Simulation summary

Calculations on WPbO5 in #107 with GGA-PBE yield a me* of 0.53 m₀.
With GGA-PBEsol, we obtain for Ti2SrPbO6 in #225 a calculated Eg of 1.93 eV. As measured, Pb0.5Sr0.5TiO3 (alloy) has an optical gap of 3.55 eV (film).
With PBE+D3(BJ), we obtain for ScSbSe2Te in #160 (under biaxial strain of +1.6% in the (0001) plane) an energy difference ΔE with respect to the unstrained lattice of 3.557 meV per atom and an average in-plane normal stress (+ tensile, − compressive) of 1.405 GPa.
With GGA-PBEsol, we obtain for In4Sb3Bi in #8 a mass density of 6.053 g cm⁻³, an average nearest-neighbour interatomic distance of 2.832 Å, a unit-cell parameter a of 15.25 Å, a b-axis length of 9.264 Å, a lattice parameter c of 11.07 Å and an angle β between the conventional lattice vectors a and c of 133.5 deg.